First-principles data

Sr3BiP (#221); r2SCAN+rVV10; electron effective mass for density of states calculations 0.058 m0; electron effective density of states (Nc) at 300 K 3.5e+17 per cm³; gap to the next-higher conduction band 0.50 eV; hole effective mass mp* 0.33 m0; effective hole mass for density of states calculations 0.57 m0; effective density of states at the valence band edge at 300 K 1.1e+19 per cm³
C15H7N3S2 (#11); r2SCAN+rVV10; electron effective mass for density of states calculations 11 m0; electron effective density of states (Nc) at 300 K 8.8e+20 per cm³; gap to the next-higher conduction band 0.00 eV; hole effective mass mp* 5.0 m0; effective hole mass for density of states calculations 5.4 m0; effective density of states at the valence band edge at 300 K 3.2e+20 per cm³
Ag6TeS2 (#15); r2SCAN; electron effective mass for density of states calculations 0.17 m0; electron effective density of states (Nc) at 300 K 1.8e+18 per cm³; gap to the next-higher conduction band 0.88 eV; hole effective mass mp* 0.36 m0; effective hole mass for density of states calculations 1.1 m0; effective density of states at the valence band edge at 300 K 2.7e+19 per cm³
Rb2Re3Se6 (#15); r2SCAN+rVV10; electron effective mass for density of states calculations 2.1 m0; electron effective density of states (Nc) at 300 K 7.6e+19 per cm³; gap to the next-higher conduction band 0.18 eV; hole effective mass mp* 1.5 m0; effective hole mass for density of states calculations 2.1 m0; effective density of states at the valence band edge at 300 K 7.7e+19 per cm³
Na6PtF12 (#2); r2SCAN; electron effective mass for density of states calculations 17 m0; electron effective density of states (Nc) at 300 K 1.8e+21 per cm³; energy difference from the first conduction band to the next with the same spin 0.30 eV; hole effective mass mp* 33 m0; effective hole mass for density of states calculations 19 m0; effective density of states at the valence band edge at 300 K 2e+21 per cm³
Ba4Mn3ThO12 (R-3m); r2SCAN+U; electron effective mass for density of states calculations 15 m0; electron effective density of states (Nc) at 300 K 1.5e+21 per cm³; energy difference from the first conduction band to the next with the same spin 0.00 eV; hole effective mass mp* 2.8 m0; effective hole mass for density of states calculations 2.4 m0; effective density of states at the valence band edge at 300 K 9.3e+19 per cm³
Na2VPN4 (#82); r2SCAN; electron effective mass for density of states calculations 2.6 m0; electron effective density of states (Nc) at 300 K 1.1e+20 per cm³; gap to the next-higher conduction band 0.28 eV; hole effective mass mp* 2.9 m0; effective hole mass for density of states calculations 5.7 m0; effective density of states at the valence band edge at 300 K 3.4e+20 per cm³
CaAg2F12 (#115); r2SCAN+rVV10; electron effective mass for density of states calculations 2.1 m0; electron effective density of states (Nc) at 300 K 7.6e+19 per cm³; gap to the next-higher conduction band 0.00 eV; hole effective mass mp* 7.6 m0; effective hole mass for density of states calculations 12 m0; effective density of states at the valence band edge at 300 K 1.1e+21 per cm³
NaAuI2 (#166); r2SCAN+rVV10; electron effective mass for density of states calculations 0.49 m0; electron effective density of states (Nc) at 300 K 8.6e+18 per cm³; gap to the next-higher conduction band 2.67 eV; hole effective mass mp* 1.5 m0; effective hole mass for density of states calculations 3.5 m0; effective density of states at the valence band edge at 300 K 1.6e+20 per cm³
Cu3AsS4 (Pmn21); r2SCAN; electron effective mass for density of states calculations 0.12 m0; electron effective density of states (Nc) at 300 K 1.1e+18 per cm³; gap to the next-higher conduction band 0.21 eV; hole effective mass mp* 0.96 m0; effective hole mass for density of states calculations 1.2 m0; effective density of states at the valence band edge at 300 K 3.2e+19 per cm³
BaBeTiO4 (#8); r2SCAN; electron effective mass for density of states calculations 2.2 m0; electron effective density of states (Nc) at 300 K 8.5e+19 per cm³; gap to the next-higher conduction band 0.20 eV; hole effective mass mp* 2.2 m0; effective hole mass for density of states calculations 3.2 m0; effective density of states at the valence band edge at 300 K 1.5e+20 per cm³
CuMgP2O7 (#2); r2SCAN; electron effective mass for density of states calculations 13 m0; electron effective density of states (Nc) at 300 K 1.2e+21 per cm³; energy difference from the first conduction band to the next with the same spin 0.00 eV; hole effective mass mp* 30 m0; effective hole mass for density of states calculations 18 m0; effective density of states at the valence band edge at 300 K 1.8e+21 per cm³
Cs2NaIrF6 (#225); r2SCAN; electron effective mass for density of states calculations 3.9 m0; electron effective density of states (Nc) at 300 K 1.9e+20 per cm³; gap to the next-higher conduction band 0.34 eV; hole effective mass mp* 17 m0; effective hole mass for density of states calculations 37 m0; effective density of states at the valence band edge at 300 K 5.6e+21 per cm³
AgIn3Te4 (#115); r2SCAN+rVV10; electron effective mass for density of states calculations 0.34 m0; electron effective density of states (Nc) at 300 K 5.1e+18 per cm³; gap to the next-higher conduction band 1.22 eV; hole effective mass mp* 0.46 m0; effective hole mass for density of states calculations 1.3 m0; effective density of states at the valence band edge at 300 K 3.9e+19 per cm³
InSb3F18 (#165); r2SCAN+rVV10; electron effective mass for density of states calculations 0.75 m0; electron effective density of states (Nc) at 300 K 1.6e+19 per cm³; gap to the next-higher conduction band 1.20 eV; hole effective mass mp* 16 m0; effective hole mass for density of states calculations 17 m0; effective density of states at the valence band edge at 300 K 1.7e+21 per cm³
KGa2PaBr8 (#10); r2SCAN+rVV10; electron effective mass for density of states calculations 28 m0; electron effective density of states (Nc) at 300 K 3.7e+21 per cm³; gap to the next-higher conduction band 0.20 eV; hole effective mass mp* 2.5 m0; effective hole mass in the layer plane 2.6 m0; effective hole mass for density of states calculations 2.2 m0
CuNbO3 (#167); r2SCAN; electron effective mass for density of states calculations 1.9 m0; electron effective density of states (Nc) at 300 K 6.4e+19 per cm³; gap to the next-higher conduction band 0.88 eV; hole effective mass mp* 3.3 m0; effective hole mass for density of states calculations 11 m0; effective density of states at the valence band edge at 300 K 9.3e+20 per cm³
CsAgPdCl6 (#149); r2SCAN+rVV10; electron effective mass for density of states calculations 8.0 m0; electron effective density of states (Nc) at 300 K 5.7e+20 per cm³; gap to the next-higher conduction band 0.04 eV; hole effective mass mp* 24 m0; effective hole mass for density of states calculations 20 m0; effective density of states at the valence band edge at 300 K 2.2e+21 per cm³
C7H13Cl3HgN2 (#9); r2SCAN+rVV10; electron effective mass for density of states calculations 2.3 m0; electron effective density of states (Nc) at 300 K 8.9e+19 per cm³; gap to the next-higher conduction band 0.30 eV; hole effective mass mp* 6.8 m0; effective hole mass for density of states calculations 7.2 m0; effective density of states at the valence band edge at 300 K 4.9e+20 per cm³
LaNbNi2Sn2 (#31); r2SCAN; electron effective mass for density of states calculations 2.1 m0; electron effective density of states (Nc) at 300 K 7.4e+19 per cm³; gap to the next-higher conduction band 0.00 eV; hole effective mass mp* 1.1 m0; effective hole mass for density of states calculations 3.1 m0; effective density of states at the valence band edge at 300 K 1.4e+20 per cm³
Cm(OH)2F (P21/m); r2SCAN; electron effective mass for density of states calculations 0.54 m0; electron effective density of states (Nc) at 300 K 1e+19 per cm³; energy difference from the first conduction band to the next with the same spin 0.65 eV; hole effective mass mp* 12 m0; effective hole mass for density of states calculations 12 m0; effective density of states at the valence band edge at 300 K 1e+21 per cm³
C6H6ClN (#62); r2SCAN+rVV10; electron effective mass for density of states calculations 0.97 m0; electron effective density of states (Nc) at 300 K 2.4e+19 per cm³; gap to the next-higher conduction band 0.45 eV; hole effective mass mp* 2.5 m0; effective hole mass for density of states calculations 3.9 m0; effective density of states at the valence band edge at 300 K 2e+20 per cm³
Mg6Sn2Si (#71); r2SCAN; electron effective mass for density of states calculations 0.60 m0; electron effective density of states (Nc) at 300 K 1.2e+19 per cm³; gap to the next-higher conduction band 0.02 eV; hole effective mass mp* 0.29 m0; effective hole mass for density of states calculations 0.70 m0; effective density of states at the valence band edge at 300 K 1.5e+19 per cm³
C14H8Cl2O2 (#13); r2SCAN+rVV10; electron effective mass for density of states calculations 6.7 m0; electron effective density of states (Nc) at 300 K 4.4e+20 per cm³; gap to the next-higher conduction band 0.00 eV; hole effective mass mp* 17 m0; effective hole mass for density of states calculations 9.7 m0; effective density of states at the valence band edge at 300 K 7.6e+20 per cm³